Simulation summary

tetragonal Ruddlesden-Popper Hf<sub>2</sub>O<sub>7</sub>Sr<sub>3</sub> by r2SCAN meta-GGA -> volume 14.7 Å³/atom